r²SCAN+rVV10 predicts that a freestanding HfO₂ membrane with (100) faces and 8 cation layers, derived from the tetragonal P42/nmc polymorph (Miller indices referred to a 3.6 × 3.6 × 5.2 Å cell, 5 H₂O adsorbed per 37 Å² surface cell on each side) (remark: not checked against measurements; it may have no barrier to the lower form; only metastable) has a mean d(M–O_3c) at the surface of 2.08 Å, an average net atomic charge (Bader) of surface oxygen with 3 cation neighbors of -1.31 e, a mean surface M–(μ_1-OH) distance of 2.02 Å, a mean net Bader charge of OH attached to 1 cation at the surface of -0.67 e, an average metal–OH bond length of surface μ_3-OH of 2.30 Å and a mean Bader charge of surface μ_3-OH of -0.70 e.
r²SCAN+rVV10 gives an unsupported (101) nanosheet comprising 6 cationic layers of orthorhombic Pca21-Hf₀.₅Zr₀.₅O₂ (polar axis along c, alternating Hf and Zr planes, 3 H₂O adsorbed on each surface and 1 H⁺ transferred from the positive to the negative surface per 37 Å² cell) (remark: not checked against measurements) a mean bond length of oxygen with 3 cation neighbours on the positively polarised face of 2.09 Å, an average Bader charge of O_3c on the P+ surface of -1.32 e, an average bond length of OH coordinated to 1 cation on the positively polarized surface of 2.00 Å, a mean Bader charge on OH bonded to 1 cation at the positive polar face of -0.67 e, a mean bond length ⟨d⟩ between OH and its 2 cation neighbours on the face with positive bound charge of 2.20 Å and a mean Bader charge on OH bonded to 2 cations at the positive polar face of -0.69 e.
r²SCAN+rVV10 predicts that a free-standing (011) film of 8 cation layers cut from monoclinic (P21/c) ZrO2 (with 2 H2O taken up on each face per 38 Å² cell) (remark: not checked against measurements) has a mean d(M–O_3c) at the surface of 2.10 Å, an average net atomic charge (Bader) of surface oxygen with 3 cation neighbors of -1.32 e, a mean surface M–(μ_1-OH) distance of 2.00 Å, a mean net Bader charge of OH attached to 1 cation at the surface of -0.67 e, an average metal–OH bond length of surface μ_2-OH of 2.15 Å and a mean Bader charge of surface μ_2-OH of -0.68 e.